{"formula": "Mo3ScCo8", "sg": "P1, no. 1", "case": "close pair", "xc": "r2SCAN+rVV10", "remark": "doubtful: it includes the strain energy of another functional's geometry", "defect–defect interaction energy (negative if attractive) [eV]": -1.766}
{"formula": "La3Al4Sn2", "sg": "C2/m", "xc": "r²SCAN", "mass per unit volume [g/cm³]": 5.327, "mean nearest-neighbour distance [angstrom]": 2.820, "length of lattice vector a [angstrom]": 11.91, "length of lattice vector b [angstrom]": 4.515, "c [angstrom]": 9.009, "β (conventional cell) [deg]": 101.4}
{"formula": "Ir3RhIn4", "sg": "I4/mmm, no. 139", "case": "neutral iridium-on-indium antisite, 32-atom cell, from the pure elements", "xc": "HSE", "remark": "doubtful: it includes the strain energy of another functional's geometry", "energy of formation [eV]": 2.09}
{"formula": "TaV3Te8", "sg": "R-3m, no. 166", "case": "sheet, 1 layer", "xc": "MACE-MPA-0 (machine-learned potential)", "remark": "doubtful: it includes the strain energy of another functional's geometry", "E_form [eV per atom]": -0.34}
{"formula": "Cs5AuAs2", "sg": "R-3m, no. 166", "case": "(11-20) slab, 9.2 Å film", "xc": "r²SCAN", "surface energy per unit area [J/m^2]": 0.31}
{"formula": "La5In3", "sg": "I4/mcm, no. 140", "case": "(101) slab, 13.8 Å film", "xc": "HSE", "calculated energy band gap [eV]": 0.00}
{"formula": "Ru15SSi16", "sg": "R3", "xc": "r²SCAN", "length of lattice vector a [angstrom]": 13.24, "c [angstrom]": 8.283}
{"formula": "akimotoite (MgSiO3)", "sg": "R-3", "case": "Ga substituting for Mg, 1 in 14", "xc": "r2SCAN+rVV10", "remark": "doubtful: the cell isn't fully relaxed", "total magnetic moment per cell [μB]": 1, "maximum site-projected spin moment [μB]": 0.254}
{"formula": "MnRu3Ir2", "sg": "P2/m", "xc": "PET-OMat-S (machine-learned potential)", "E_form [eV per atom]": -0.01}
{"formula": "Mg3PdAu", "sg": "Cmcm, no. 63", "xc": "HSE", "remark": "doubtful: it includes the strain energy of another functional's geometry", "E_form [eV per atom]": -0.61}
{"formula": "NaReF6", "sg": "Fm-3m", "case": "W substituting for Re, 1 in 4", "xc": "r²SCAN", "remark": "doubtful: the run may have ended in a false, metastable or unconverged electronic or spin state", "N(E) within ~0.4 eV of E_F [states/eV per atom]": 0.498, "spin polarization near E_F [%]": 90.63, "maximum site-projected spin moment [μB]": 1.246}
{"formula": "BaVAsO6", "sg": "P312", "xc": "r²SCAN", "E_form [eV per atom]": -2.31}
{"formula": "TiV3", "sg": "P4/nmm, no. 129", "case": "(100) slab, 8.9 Å film", "xc": "LDA", "electron work function [eV]": 3.78}
{"formula": "La2Fe3", "sg": "P-3m1", "xc": "HSE", "remark": "doubtful: it includes the strain energy of another functional's geometry", "E_form [eV per atom]": 0.39}
{"formula": "YLu2ScO6", "sg": "R3", "case": "neutral Lu vacancy (site 1 of 2), 30-atom cell, from the pure elements", "xc": "r2SCAN+D3(BJ)-ATM", "energy of formation [eV]": 14.30}
{"formula": "BaAg2SiSe2Te2", "sg": "Fmm2, no. 42", "xc": "HSE", "E_form [eV per atom]": -0.79}